DFT results

formula & space group & case & method & remark & result \\
\hline
amorphous In-Ga-Zn oxide (In:Ga:Zn = 5:1:3) & - & O atom (bonded to 1 In, 1 Ga and 1 Zn; 2.64 Å from the defect) at an O vacancy (charge 0; the missing O was bonded to 1 In, 1 Ga and 1 Zn; nearest metals Ga at 1.4 Å, Zn at 1.6 Å, In at 2.1 Å, Zn at 3.3 Å and Zn at 3.4 Å) & LAK on r2SCAN geometries & such values missed their lab check; a learned potential made the glass & NQCC C_Q for ¹⁷O 3.74 MHz \\
an isolated pair of neutral Hf and Tl atoms & - & lowest electronic state found & scalar-relativistic r2SCAN & - & excitation energy from the lowest to the next electron configuration found at 0.45 Å 0.01 eV; excitation energy from the lowest to the next electron configuration found at 0.6 Å 0.82 eV; excitation energy from the lowest to the next electron configuration found at 0.7 Å 0.25 eV; excitation energy from the lowest to the next electron configuration found at 0.8 Å 0.43 eV; excitation energy from the lowest to the next electron configuration found at 0.9 Å 0.29 eV; excitation energy from the lowest to the next electron configuration found at 1 Å 0.04 eV \\
an extra Br atom in amorphous Ta36Si14N50 & - & mean over cells, without zero-point energy & PBEsol on rescaled r2SCAN geometries & not checked against measurements; one hop may have a higher saddle; an unconverged hop may be higher; leaves out a cell with no converged saddle; for H in metallic glasses such barriers are mostly above the measured ones; a learned potential made the glass & overall activation barrier per atom for permeation from Br2 in the gas phase 3.33 eV \\
interstitial C near the interface of amorphous Al2O3 on amorphous InGaZn4O7 & - & 2.0 Å into the amorphous Al2O3 from interface 2, bonded to 1 Al + 2 O at charge +2, bonded to 2 Al + 1 O at charge 0 & TASK & one site in one model; one charge is only metastable; includes a wider rearrangement of the stack; not converged with the cell's size; the same calculation in HSE06 missed its lab check & E_t − E_v (+2/+1), a-InGaZn4O7 2.85 eV; E_t − E_v (+2/0), a-InGaZn4O7 2.42 eV \\
bare InN(11-20) & - & reaction Al(CH3)3(g) → Al(CH3)2* + CH3* (dissociative adsorption; Al(CH3)2 goes to the N atom and CH3 to the In atom) at two bonded surface atoms (bare In and bare N), 1.40 nm² cell & r2SCAN+rVV10 & - & d_Al-N (new bond, final state) 1.81 Å; d_C-In (new bond, final state) 2.17 Å \\
wurtzite-structure GaN containing 25 at.% beryllium and 25 at.% hafnium relative to total cations & - & stress-free, one quasi-random Ga24Be12Hf12N48 cell, lowest unconstrained path found for polarization reversal in 48 formula units & DFT (PBEsol) & not checked against measurements & energy barrier for polarization reversal 61.8 meV per formula unit \\
polar Pca2₁ phase of Hf0.5Zr0.5O2 with 12.5 cat.% Sc and compensating vacancies on 3.12% of O sites & - & (111) film at 0% biaxial strain, one quasi-random Hf14Zr14Sc4O62 cell, lowest unconstrained path found for polarization reversal in 32 formula units & r2SCAN+rVV10 & - & V/N_cation at the transition state 33.29 Å^3; computed band gap (at the transition state) 4.27 eV \\
ordered Ga0.875Al0.125As & F-43m, cubic & F dopant on an As site, an ordered alloy, on the 16e site with 1 Al + 3 Ga neighbours at a mean 2.45 Å & r2SCAN with HSE06 band edges & - & no-phonon line energy for electron trapping by the defect in charge state +2 0.74 eV; E_rel (e⁻ capture at q = +2) 0.26 eV; classical electron capture barrier for charge state +2 0.22 eV \\
an In dangling bond (backed by two P and one O) near the interface of Al2O3 on In-terminated InP(001) & - & 0.4 Å into the InP from interface 2, the lower cation-terminated (001) face of InP against Al2O3, total charge 0, reaction: In-H + H′2 → In-H′ + HH′ & r2SCAN+rVV10 & one path at one site in one model; not checked against measurements & forward energy barrier 0.64 eV \\
B diffusion along the coincidence interface of Cu(111) with N-terminated WC-type TaN(0001) & - & matched at 4:3 surface cells, rotated by 30°, TaN strained by -0.6% and -0.6% & DFT (PBEsol) & the same calculation in r2SCAN missed its lab check; an idealized interface & Arrhenius activation energy for diffusion along [-101], including any point-defect formation term 1.47 eV; Arrhenius activation energy for diffusion along [1-21], including any point-defect formation term 1.47 eV; activation energy difference relative to bulk diffusion, along the easiest direction 0.50 eV; activation energy in the easiest direction minus the bulk value, plus the segregation energy -1.02 eV \\
Mg migration along the Ti-terminated Ir(111)/TiN(111) coincidence interface & - & matched at 16:13 surface cells, rotated by 13.9°, TiN strained by 0.8% and 0.8% & RPBE & the same calculation in r2SCAN missed its lab check; an idealized interface & relative energy of substitutional Mg, referenced to the most stable Mg state there 0.00 eV \\
C_Al defect in the topmost plane of the Al-terminated (100) surface of NiAl & - & C relaxes off the site & r2SCAN+rVV10 on rescaled rev-vdW-DF2 geometries & the same calculation in rev-vdW-DF2 missed its lab check on pure metals; reference state: a host atom moved far off its site; reference state: metastable, as a structure with a displaced host atom lies lower & segregation energy relative to the equivalent site 5.7 Å below the surface (negative if this site is favored) -2.73 eV \\